Relaxed structures from a DFT study of an O vacancy near the interface of GeO2 on Ge(110)

They can include metastable forms and reference structures, such as a clean host or a free molecule. Learned potentials proposed many of the starting structures, and made any amorphous part.

A periodic cell (Ge127H4O70, charge -2), relaxed in HSE06:
201
Lattice="11.3532 0 0 0 12.0419 0 -0.2367 0.3268 27.2834" pbc="T T T"
Ge 2.799 2.143 0.665
Ge 8.507 6.149 0.702
Ge 2.657 6.197 0.677
Ge 1.356 0.172 0.818
Ge 2.672 10.109 0.778
Ge 8.428 10.137 0.754
Ge 7.113 0.144 0.889
Ge 8.672 1.986 0.936
Ge 7.272 4.014 0.854
Ge 1.353 4.114 0.851
Ge 7.078 8.128 0.972
Ge 1.219 8.154 0.993
Ge 4.277 2.136 2.677
Ge 4.25 6.116 2.658
Ge 5.614 0.084 2.804
Ge 5.737 4.12 2.789
Ge 9.9 6.117 2.785
Ge 4.184 10.12 2.779
Ge 9.846 10.154 2.79
Ge 0.017 0.063 2.879
Ge 10.019 2.103 2.933
Ge 0.017 4.141 2.903
Ge 5.646 8.127 2.914
Ge 11.258 8.15 3.003
Ge 2.853 2.105 4.732
Ge 7.042 0.091 4.817
Ge 8.484 2.096 4.846
Ge 7.068 4.11 4.848
Ge 2.867 6.105 4.75
Ge 8.49 6.109 4.816
Ge 2.839 10.109 4.837
Ge 8.477 10.144 4.818
Ge 1.446 0.077 4.853
Ge 1.445 4.114 4.868
Ge 1.421 8.102 4.906
Ge 7.072 8.119 4.883
Ge -0.007 0.088 6.836
Ge 5.659 0.088 6.837
Ge 4.236 2.092 6.79
Ge 9.917 2.088 6.841
Ge 4.253 6.103 6.805
Ge 9.922 6.092 6.836
Ge 4.253 10.105 6.845
Ge 9.925 10.119 6.808
Ge -0.005 4.093 6.854
Ge 5.668 4.094 6.853
Ge -0.014 8.101 6.886
Ge 5.676 8.102 6.869
Ge 2.811 2.082 8.81
Ge 2.831 6.088 8.827
Ge 7.101 8.081 8.839
Ge 2.811 10.104 8.842
Ge 8.517 10.094 8.819
Ge 1.395 12.114 8.847
Ge 7.1 12.111 8.827
Ge 8.523 2.081 8.86
Ge 1.398 4.098 8.869
Ge 7.097 4.085 8.856
Ge 8.529 6.089 8.872
Ge 1.402 8.082 8.882
Ge 4.248 2.066 10.808
Ge 5.652 4.083 10.836
Ge 4.252 6.099 10.842
Ge 5.73 8.072 10.845
Ge 4.276 10.045 10.806
Ge 9.932 10.072 10.825
Ge 5.652 12.083 10.804
Ge 9.954 2.102 10.866
Ge 0.006 4.115 10.904
Ge 0.008 8.081 10.904
Ge -0.015 12.088 10.864
Ge 9.88 6.093 10.955
Ge 7.184 12.06 12.712
Ge 2.822 2.025 12.817
Ge 8.452 2.09 12.803
Ge 8.453 9.952 12.763
Ge 1.484 12.018 12.815
Ge 1.438 4.073 12.922
Ge 6.957 4.083 12.909
Ge 2.925 6.101 12.943
Ge 8.323 6.165 12.917
Ge 1.512 8.099 12.868
Ge 3.01 10.075 12.901
Ge 6.788 8.129 13.06
Ge 9.894 9.986 14.741
Ge 5.847 12.096 14.723
Ge 4.26 1.915 14.809
Ge 9.85 1.87 14.804
Ge 11.177 3.969 14.834
Ge 9.893 6.07 14.848
Ge 0.007 8.045 14.809
Ge -0.022 11.947 14.75
Ge 5.381 4.141 14.885
Ge 4.5 10.03 14.942
Ge 4.352 6.449 15.013
Ge 6.071 8.172 15.808
H 9.018 10.002 15.998
O 6.722 3.948 16.073
O 6.946 0.195 16.175
O 3.177 1.456 16.167
O 3.257 10.522 16.155
O 0.817 4.033 16.323
O 3.093 6.403 16.313
O 0.84 11.853 16.305
O 9.083 6.294 16.443
O 0.838 8.183 16.384
Ge 8.38 1.116 16.65
Ge 2.527 11.977 16.747
Ge 2.063 7.375 17.303
O 5.476 8.152 17.56
H 6.144 11.399 17.673
O 11.13 1.905 17.75
Ge 6.903 3.672 17.767
O 9.203 12.03 17.763
O 7.943 2.298 17.888
Ge 0.238 3.565 17.891
Ge 9.146 5.805 18.104
O 5.458 11.031 18.253
O 1.296 6.241 18.402
O 2.683 8.568 18.415
O 10.286 4.554 18.473
O 7.6 5.083 18.511
O 2.652 12.081 18.483
O 5.407 3.26 18.578
Ge 5.76 9.387 18.732
Ge 10.379 0.731 18.805
O 1.522 3.588 19.07
O 9.43 7.195 19.147
O 7.487 9.374 19.123
Ge 2.055 5.166 19.536
O 3.803 5.349 19.537
O 0.047 11.535 19.471
Ge 1.74 11.641 19.885
Ge 4.775 3.975 20.023
Ge 8.238 8.114 20.03
O 9.845 1.71 20.139
Ge 3.068 8.721 20.117
O 4.778 9.042 20.152
O 6.952 7 20.385
O 2.211 10.157 20.653
O 3.661 3.041 20.959
O 1.927 0.838 21.104
O 6.104 4.353 21.078
O 1.525 5.589 21.13
O 7.502 0.773 21.314
O 8.784 8.848 21.534
Ge 8.986 1.626 21.618
Ge 6.657 5.886 21.646
O 4.662 0.472 21.668
Ge 3.323 1.571 21.809
Ge 2.037 7.128 21.789
O 8.671 3.254 22.085
O 0.505 7.925 22.15
O 6.342 10.407 22.191
Ge 6.236 12.148 22.299
O 5.331 6.619 22.529
O 8.021 5.742 22.732
Ge 7.748 9.538 22.772
O 10.003 1.014 22.89
O 0.013 10.585 22.994
O 2.688 6.612 23.358
O 2.889 1.904 23.471
Ge 8.62 4.273 23.474
Ge 0.225 8.951 23.51
O 8.573 10.776 23.648
Ge 10.113 11.553 23.721
O 6.395 0.774 23.908
O 7.209 8.322 23.878
Ge 5.739 7.405 24.016
O 10.197 4.534 24.156
O 4.585 3.904 24.327
O 10.141 8.429 24.396
O 4.447 8.471 24.535
Ge 3.072 3.11 24.713
O 7.454 3.76 24.672
O 1.783 4.301 24.727
O 1.556 8.783 24.659
Ge 2.046 7.095 24.894
H 4 12.329 24.993
O 0.228 2.204 25.143
Ge 0.11 3.961 25.209
Ge 5.953 4.473 25.232
O 6.09 6.203 25.211
Ge 5.473 12.236 25.289
O 0.453 6.411 25.358
O 10.487 11.717 25.402
O 5.991 10.574 25.576
Ge 10.469 7.476 25.826
Ge 4.772 9.401 25.986
Ge 10.888 1.109 26.331
O 3.236 2.354 26.283
O 3.064 6.766 26.274
O 9.11 6.565 26.393
O 3.397 10.298 26.556
O 5.965 1.024 26.734
O 9.379 1.906 26.761
H 9.065 10.437 26.79
O 5.754 4.106 26.91
O -0.186 4.301 26.905
O 5.449 8.309 27.135
O 10.977 8.543 27.106

A periodic cell (Ge254H8O141, charge +2), relaxed in HSE06:
403
Lattice="11.3532 12.0419 0 -11.3532 12.0419 0 -0.2367 0.3268 27.2834" pbc="T T T"
Ge 2.762 14.145 0.705
Ge -8.627 14.219 0.685
Ge -2.844 6.128 0.784
Ge -8.691 10.075 0.811
Ge -2.948 10.129 0.789
Ge 8.445 10.118 0.833
Ge -10.004 12.188 0.825
Ge 1.32 12.169 0.808
Ge -4.102 16.001 0.827
Ge -2.867 18.146 0.771
Ge 2.609 18.221 0.762
Ge 1.328 4.149 0.886
Ge 2.632 6.244 0.927
Ge 2.686 10.104 0.889
Ge -4.289 12.162 0.917
Ge 7.111 12.158 0.897
Ge -2.68 13.955 0.886
Ge 7.254 16.044 0.88
Ge 1.325 16.118 0.895
Ge -4.275 8.11 1.018
Ge 8.654 14.019 0.953
Ge 1.177 20.19 1.044
Ge 7.124 8.108 1.094
Ge 1.209 8.193 1.207
Ge -7.096 14.173 2.684
Ge 4.252 14.16 2.711
Ge 4.225 18.155 2.712
Ge 4.262 6.107 2.808
Ge -7.183 10.105 2.811
Ge -5.771 12.117 2.837
Ge 5.622 12.134 2.832
Ge -5.618 16.137 2.801
Ge 5.702 16.152 2.809
Ge -1.467 18.134 2.839
Ge 0.007 0.074 2.904
Ge -0.04 4.156 2.927
Ge -1.504 6.126 2.882
Ge 4.199 10.132 2.858
Ge -1.563 10.166 2.852
Ge -0.014 12.092 2.887
Ge -1.363 14.13 2.918
Ge -0.005 16.162 2.945
Ge -1.509 22.204 2.861
Ge -1.363 2.1 2.959
Ge -5.717 8.115 2.971
Ge 5.641 8.131 3.006
Ge -0.174 8.168 3.141
Ge -0.13 20.183 3.051
Ge -8.532 14.157 4.742
Ge -4.348 12.147 4.848
Ge 7.03 12.145 4.847
Ge -2.888 14.133 4.847
Ge 2.824 14.141 4.767
Ge 2.839 18.15 4.794
Ge 1.412 4.124 4.887
Ge -2.917 6.108 4.892
Ge 2.838 6.112 4.854
Ge -8.542 10.104 4.856
Ge 2.81 10.116 4.882
Ge -2.929 10.152 4.879
Ge 8.456 10.153 4.876
Ge -9.923 12.124 4.876
Ge 1.409 12.12 4.871
Ge 8.463 14.146 4.875
Ge -4.303 16.143 4.87
Ge 7.028 16.146 4.876
Ge 1.425 16.154 4.904
Ge -2.89 18.145 4.858
Ge 1.395 20.145 4.94
Ge -4.32 8.125 4.972
Ge 1.395 8.114 4.994
Ge 7.064 8.125 4.978
Ge 5.626 12.14 6.848
Ge -1.458 14.14 6.847
Ge 4.198 14.135 6.827
Ge -7.151 14.152 6.802
Ge 4.224 18.156 6.842
Ge -1.453 2.103 6.86
Ge -0.033 4.111 6.879
Ge -1.47 6.105 6.889
Ge 4.231 6.118 6.891
Ge -7.13 10.119 6.861
Ge -1.469 10.122 6.862
Ge 4.228 10.118 6.878
Ge -11.386 12.138 6.857
Ge -5.737 12.146 6.851
Ge -0.046 12.129 6.858
Ge -5.719 16.146 6.869
Ge -0.032 16.145 6.88
Ge 5.621 16.138 6.875
Ge -1.46 18.146 6.869
Ge -0.045 20.15 6.911
Ge -1.453 22.169 6.856
Ge -5.718 8.115 6.971
Ge -0.051 8.108 6.958
Ge 5.648 8.116 6.968
Ge -8.575 10.118 8.84
Ge -4.283 12.136 8.822
Ge 7.072 12.136 8.821
Ge -8.576 14.145 8.816
Ge -2.871 14.146 8.85
Ge 2.762 14.126 8.839
Ge 2.798 18.154 8.849
Ge 1.377 4.126 8.889
Ge -2.875 6.102 8.914
Ge 2.806 6.115 8.905
Ge -2.879 10.114 8.878
Ge 2.773 10.111 8.855
Ge 8.48 10.119 8.864
Ge -9.985 12.134 8.865
Ge 1.351 12.119 8.872
Ge 8.487 14.146 8.856
Ge -4.291 16.149 8.866
Ge 7.053 16.138 8.87
Ge 1.376 16.156 8.885
Ge -2.86 18.147 8.901
Ge 1.369 20.145 8.9
Ge -4.293 8.103 8.972
Ge 1.361 8.098 8.95
Ge 7.071 8.105 8.961
Ge -1.427 2.14 10.838
Ge -7.114 10.107 10.8
Ge 4.234 10.101 10.812
Ge -5.718 12.119 10.788
Ge 5.622 12.123 10.785
Ge -7.135 14.133 10.803
Ge 4.186 14.117 10.841
Ge -1.451 14.174 10.849
Ge -5.729 16.138 10.85
Ge 5.589 16.12 10.836
Ge -0.032 4.146 10.902
Ge 4.207 6.097 10.942
Ge -1.465 10.091 10.887
Ge -11.406 12.132 10.868
Ge -0.082 12.124 10.874
Ge -0.03 16.164 10.895
Ge 4.205 18.141 10.87
Ge -1.478 18.153 10.949
Ge -0.024 20.153 10.914
Ge -1.444 22.148 10.85
Ge -1.518 6.11 10.974
Ge -5.719 8.104 10.988
Ge -0.042 8.1 10.965
Ge 5.639 8.097 10.97
Ge 7.189 12.14 12.647
Ge -4.187 12.11 12.689
Ge -8.449 10.144 12.819
Ge 2.852 10.145 12.809
Ge 8.511 10.085 12.848
Ge -9.935 12.086 12.824
Ge 1.379 12.092 12.84
Ge -8.567 14.116 12.793
Ge -2.892 14.162 12.821
Ge 8.472 14.191 12.788
Ge 1.37 4.082 12.922
Ge -3.062 6.067 12.944
Ge -2.85 10.058 12.902
Ge 2.772 14.103 12.869
Ge -4.413 16.138 12.904
Ge 1.362 16.121 12.916
Ge 6.886 16.096 12.891
Ge 2.794 18.142 12.883
Ge 1.454 20.185 12.879
Ge 2.801 6.103 12.992
Ge 1.429 8.122 12.951
Ge 7.036 8.128 13.012
Ge -2.954 18.126 12.957
Ge -4.387 8.14 13.096
Ge 5.892 12.318 14.64
Ge 4.43 10.353 14.677
Ge -5.506 12.294 14.671
Ge -1.475 1.953 14.772
Ge -0.119 7.958 14.849
Ge -7.015 10.37 14.822
Ge -0.054 11.986 14.818
Ge -1.489 13.982 14.823
Ge -7.157 14.084 14.783
Ge -0.034 20.115 14.817
Ge -1.452 22.086 14.844
Ge -0.047 24.058 14.775
Ge -0.151 4.014 14.868
Ge -1.559 6.013 14.856
Ge -1.453 10.007 14.922
Ge 4.191 14.05 14.884
Ge -0.158 16.049 14.868
Ge -5.918 16.198 14.907
Ge 5.421 16.179 14.924
Ge -1.448 18.127 14.905
Ge 4.121 18.28 14.961
Ge 4.144 6.27 15.102
Ge 5.595 8.264 15.06
Ge -5.854 8.256 15.196
O -8.273 10.693 16.021
O 7.039 12.384 16.045
H 9.008 10.032 16.083
O 3.385 10.596 16.109
O -4.344 12.368 16.06
O -8.219 13.665 16.149
O -4.601 16.012 16.09
O 6.721 16.076 16.127
H -2.36 10.028 16.153
O 0.872 4.106 16.331
O 0.889 11.858 16.348
O 0.873 16.059 16.325
O 2.974 18.253 16.317
O -2.375 6.232 16.433
O 0.518 7.392 16.43
O -10.581 12.038 16.35
O 3.247 13.541 16.356
O 0.784 20.161 16.396
O -2.276 18.399 16.468
O 3.221 6.391 16.641
Ge 8.475 13.271 16.618
O 6.375 8.44 16.668
Ge 2.567 11.988 16.713
Ge -8.885 12.158 16.726
Ge -2.943 13.272 16.65
O -5.243 8.201 16.876
H -5.086 11.458 17.19
H 6.326 11.629 17.245
Ge 2.01 19.331 17.281
Ge 1.92 7.252 17.414
O -5.795 10.928 17.607
O -2.133 12.086 17.713
O 9.273 12.096 17.686
O -0.17 2.008 17.829
O 2.22 8.921 17.817
O 5.735 11.112 17.837
O -0.14 13.932 17.772
Ge 6.934 15.742 17.818
Ge -4.46 15.758 17.802
Ge 0.334 3.652 17.926
O -3.437 14.371 17.927
O 8.01 14.396 17.877
Ge 0.271 15.613 17.895
Ge -2.179 5.832 18.114
Ge 6.17 9.46 18.074
Ge -2.203 17.855 18.116
O 2.927 20.57 18.071
Ge -5.3 9.382 18.194
O -8.623 12.218 18.436
O -1.099 16.551 18.381
O -0.91 4.715 18.49
O 2.757 11.557 18.494
O -3.77 17.18 18.517
O 1.282 18.358 18.532
O -3.686 5.069 18.59
O 5.452 15.248 18.596
O -5.983 15.38 18.561
Ge -0.998 12.819 18.806
Ge 10.426 12.799 18.791
O -3.681 9.367 18.857
Ge 3.215 9.747 18.931
O 1.685 3.739 19.013
O 1.519 6.559 18.97
O 7.641 9.309 18.971
O 4.758 9.023 19.064
O 1.535 15.654 19.075
O -1.901 7.207 19.157
O -1.901 19.166 19.238
O 0.049 11.557 19.447
O 3.807 17.321 19.449
O 0.12 23.578 19.368
O -6.303 9.103 19.594
Ge 2.069 17.221 19.603
Ge -8.006 8.866 19.729
Ge 2.167 5.193 19.823
O 3.895 5.392 19.83
Ge -9.552 11.674 19.796
Ge -3.128 8.149 19.963
Ge 1.655 11.632 20.04
Ge 4.787 15.999 20.015
Ge -3.119 20.121 20.04
O -1.575 13.782 20.11
Ge -6.504 15.995 20.097
O 9.836 13.673 20.16
O -4.456 7.085 20.331
O -8.957 10.161 20.385
O -4.473 19.105 20.435
O 2.385 10.09 20.45
O 3.098 19.637 20.88
O -7.606 15.011 20.98
O 3.677 15.081 20.974
O 6.117 16.431 21.037
O -9.41 12.838 21.083
O 1.926 12.942 21.094
O -5.111 16.339 21.075
O 1.481 17.462 21.217
O 7.436 12.835 21.319
O -3.824 12.775 21.396
O 1.61 4.962 21.474
O -2.615 8.892 21.462
O -2.621 20.917 21.516
Ge -4.719 5.945 21.587
O 4.605 12.476 21.634
Ge 8.952 13.63 21.626
O -6.674 12.441 21.668
Ge -2.29 13.548 21.663
Ge -4.676 17.911 21.661
Ge -8 13.54 21.789
Ge 3.345 13.644 21.864
O -2.619 3.246 22.044
Ge 1.94 18.959 21.976
O 6.275 10.382 22.112
O -5.044 10.367 22.218
O 0.527 19.955 22.179
Ge 6.185 12.121 22.289
O -2.482 15.14 22.265
Ge -5.11 12.105 22.353
O -6.026 6.587 22.549
O -3.313 5.768 22.62
O 5.306 6.506 22.555
O 0.43 7.117 22.639
O -1.105 12.701 22.612
O -3.273 17.732 22.687
Ge -3.628 9.5 22.763
Ge 7.658 9.512 22.751
O -0.054 10.121 22.786
O 9.936 12.997 22.911
Ge 1.507 5.779 22.965
O -0.043 22.575 23.041
Ge -2.802 4.295 23.393
O -8.491 13.898 23.436
O 2.87 13.936 23.505
Ge -2.733 16.285 23.516
O 2.633 18.526 23.515
Ge 0.244 8.606 23.582
O -2.755 10.703 23.646
Ge -1.124 11.277 23.59
Ge 0.207 20.949 23.567
O 8.482 10.729 23.651
Ge 10.032 11.491 23.741
O 2.877 6.404 23.811
O 7.083 8.298 23.839
O -4.133 8.267 23.86
O 6.298 12.782 23.898
Ge 5.655 7.334 24.033
Ge -5.614 7.374 24.033
O -5.012 12.781 23.96
O -1.234 4.591 24.149
O 1.477 4.246 24.178
O -6.861 16.003 24.276
O -1.221 16.631 24.303
O 4.531 15.949 24.364
O -1.229 20.401 24.431
O -1.166 8.339 24.588
O -6.913 8.413 24.579
O 1.689 8.88 24.558
Ge -8.364 15.188 24.57
O -3.991 15.76 24.613
O 7.395 15.782 24.57
O 4.342 8.346 24.691
O 1.544 20.79 24.705
Ge 3.039 15.138 24.773
O 1.722 16.287 24.817
H -7.417 12.313 25.035
Ge 2.022 19.114 25.027
O 0.189 2.121 25.11
H 3.929 12.286 25.057
O 0.115 14.188 25.079
Ge -0.053 3.832 25.16
O -5.234 6.178 25.229
Ge 2.358 7.385 25.181
O -0.654 11.56 25.236
Ge -5.46 16.481 25.224
Ge 5.932 16.496 25.232
O -5.298 18.206 25.238
Ge -5.943 12.188 25.332
Ge 5.411 12.188 25.298
Ge 0.047 15.931 25.272
O 10.363 11.682 25.431
O 0.728 6.581 25.535
O 5.94 10.517 25.507
O 0.445 18.437 25.521
O -5.4 10.535 25.596
Ge -0.915 19.502 25.901
Ge -0.751 7.442 26.03
Ge -6.598 9.345 26.03
Ge 4.799 9.355 26.096
Ge -0.471 13.002 26.237
O -8.4 14.673 26.207
O 3.209 14.353 26.325
Ge -0.504 1.045 26.353
O 3.067 18.816 26.386
O -2.28 18.605 26.463
O -2.079 6.474 26.572
O 3.202 7.012 26.647
O -7.978 10.247 26.588
O 3.4 10.208 26.664
O 5.954 12.994 26.737
O -2.022 13.696 26.731
O -0.084 4.351 26.805
H -2.281 10.434 26.844
O -5.517 13.015 26.801
O 9.433 14.044 26.79
H 9.078 10.394 26.869
O -5.64 16.079 26.895
O 5.777 16.098 26.906
O -0.233 16.221 26.98
O -5.914 8.281 27.201
O 5.585 8.284 27.171
O -0.412 20.607 27.153
O -0.322 8.599 27.252
